## ZrV₃C₄ (space group No. 25), in the TiV₃C₄ lattice
HSE06 results
lowest optical phonon at the zone centre (negative if imaginary): 114.6 cm⁻¹

## GaPSSe₃ (space group No. 1)
PET-MAD-S 1.6 (machine-learned potential) results
lowest optical phonon at the zone centre (negative if imaginary): 61.67 cm⁻¹

## CoPtGe₂Si₂ (space group No. 166)
r2SCAN results
calculated band gap: 0.00 eV

## HfTiPd₂Cu₂Al₂ (space group No. 115)
MS-PBEl results
volume: 14.9 Å³/atom

## BaMg₂Au₂ (space group No. 139)
PBEsol results
volume: 24.5 Å³/atom

## Ti₂AgAl₃ (space group No. 65)
HSE06 results
volume: 16.1 Å³/atom

## Ca₄TeSe₃ (space group No. 166)
PBEsol results
calculated smallest direct gap: 2.167 eV

## YMn₂SiP (space group No. 107)
MACE-MPA-0 (machine-learned potential) results
remark: without LO-TO splitting
highest zone-center phonon: 328 cm-1

## IrSbS (space group No. 29)
r2SCAN results
remark: without LO-TO splitting
highest zone-center phonon: 365 cm-1

## NbRuAs (space group No. 216)
r2SCANh results
calculated smallest direct gap: 2.544 eV

## LaSe₂ (space group No. 71), +2.25% (010) biaxial strain
PBEsol results
volume: 29.1 Å³/atom

## Cd3STe2 (space group Cmc21)
PBEsol results
volume: 30.7 Å³/atom

## PdNiAs (space group P-62m)
TM results
formation energy: -0.38 eV/atom

## AlB2-type MgB₂ (space group No. 191)
HSE06 results
density of states within about 0.4 eV of the Fermi level: 0.198 states/eV per atom

## Cs₅CuAs₂ (space group No. 166)
r2SCAN results
hole mass (harmonic mean over directions): 0.884 m_e
highest zone-centre vibration of the computed cell: 258.5 cm⁻¹

## MgRuPtAl (space group F-43m)
PBEsol results
lowest optical phonon at the zone centre (negative if imaginary): 171.3 cm⁻¹
electron-phonon coupling constant λ: 0.115
electrons' mean free path at 300 K: 33.04 nm

## MgCd3S3Se (space group P3m1), at 4 GPa
HSE06 results
change in volume: -6.040 %

## TaGe2 (space group Fddd)
HSEsol results
lowest optical phonon at the zone centre (negative if imaginary): 107.7 cm⁻¹

## Cs₂SeSO₅ (space group No. 1)
r2SCAN results
calculated smallest direct gap: 4.117 eV

## NaN₃ (space group No. 140)
PBEsol results
remark: without LO-TO splitting
highest zone-center phonon: 2115 cm-1

## HfTiMoAg (space group No. 99)
rSCAN results
density of states within about 0.2 eV of the Fermi level: 0.775 states/eV per atom
mean Fermi velocity: 3.884 10⁵ m/s

## Ga₅PSb₄ (space group No. 160), in the In₅PSb₄ lattice
r2SCAN results
lowest optical phonon at the zone centre (negative if imaginary): 34.71 cm⁻¹

## Sr2CuCoSi2 (space group P-4m2)
PBEsol results
calculated band gap: 0.00 eV

## SrAg₂GaGe (space group No. 44)
PET-MAD-S 1.6 (machine-learned potential) results
formation energy: -0.35 eV/atom

## BeNa₂I₃Br (space group No. 8)
PBEsol results
transverse speed of sound in a polycrystal: 1.115 km/s
elastic Debye temperature: 114.4 K

## NaZnAsO₄ (space group No. 82)
HSE12s results
calculated band gap: 5.47 eV

## MgLaCu₂ (space group No. 225), +3.6% (111) biaxial strain
PBEsol results
lowest optical phonon at the zone centre (negative if imaginary): 44.46 cm⁻¹

## In₂Ga₂Sb₃As (space group No. 156), +1.5% (0001) biaxial strain
PBEsol results
lowest optical phonon at the zone centre (negative if imaginary): 29.74 cm⁻¹

## NbCuAl (space group No. 129)
PBEsol results
elastic constant C33: 239.8 GPa
elastic constant C44: 48.90 GPa
Drude plasma energy (mean over directions): 4.540 eV
Drude plasma energy (in the basal plane): 5.101 eV
Drude plasma energy (along c): 3.127 eV
resistivity times mean free path, ρλ (mean over directions): 11.35 10⁻¹⁶ Ω m²

## BeHg2Zn2Se5 (space group I-4m2)
vdW-DF-cx results
formation energy: -0.44 eV/atom

## InB₃As₄ (space group No. 115)
PBEsol results
formation energy: 0.14 eV/atom

## CaLu₃ (space group No. 187)
HSE06 results
remark: doubtful: it includes the strain energy of another functional's geometry
formation energy: 0.07 eV/atom